First-principles data

amorphous InGaZnO4 of low density (4.75 g/cm³), O atom (bonded to 1 In, 1 Ga and 1 Zn; 3.24 Å from the defect) at an O vacancy holding one H (charge -1; as H on metal; the missing O was bonded to 2 In and 1 Ga; nearest metals Ga at 1.8 Å, In at 2.2 Å, Zn at 2.7 Å, Ga at 3.0 Å and In at 3.2 Å) / DFT-r2SCAN (remark: such values missed their lab check; a learned potential made the glass; it may ionize in a larger cell; metals trap two of the electrons, and in HSE06 such forms are almost never as stable as charge +1) / quadrupole coupling C_Q of ¹⁷O 3.42 MHz / field-gradient asymmetry η 0.88
amorphous SiO2 with 4.1 OH per nm², reaction [C6H4N3]* + Ru(EtCp)2 → EtCp* + [C6H4N3]Ru(EtCp) (Ru(EtCp)2 = bis(ethylcyclopentadienyl)ruthenium) at a full inhibitor layer of benzotriazole (bound by benzotriazole + OH* → C6H4N3* + H2O; 2.1 per nm²), 1.45 nm² cell / optB88-vdW//r2SCAN+rVV10 (remark: not checked against measurements; one patch of a glass that a learned potential made; the slab has a lower form) / reaction energy (from the separated reactants to the separated products) 2.65 eV